Calculated properties

compound	space group	functional	result
GaAlTe2	No. 8	r2SCAN with spin-orbit coupling	αR (CBM, r2SCAN) 0.26 eV Å; fraction of the CBM spin texture along a single axis (r2SCAN) 54 %; overall weight of one spin axis in the CB-edge spin texture with the r2SCAN meta-GGA 53 %; valence-band-edge valley splitting calculated with r²SCAN 0.000 meV
MgMnSiO4	Pc	DFT-PBE	heat of formation -2.32 eV atom⁻¹
AlBC	No. 63	DFT-PBE	heat of formation 0.18 eV atom⁻¹
Li3NiO4	No. 92	r2SCAN+U	heat of formation -1.48 eV atom⁻¹
SrB6O4N4	No. 5	DFT (r2SCAN)	magnetic moment 0.00 Bohr magnetons per atom
Ba2WMoO6	No. 225	DFT (r2SCAN)	modulus of elasticity in shear 92 GPa; elastic modulus (E) 235 GPa
NH4H2PSe2	No. 67	r2SCAN+D4	heat of formation -0.26 eV atom⁻¹
Sr3CaSiI4	No. 12	HSE06, on r2SCAN+rVV10's cells	rate of change of the HSE06 band gap with pressure -203 meV per GPa; dE_g/d(ln V) (HSE06) 3.64 eV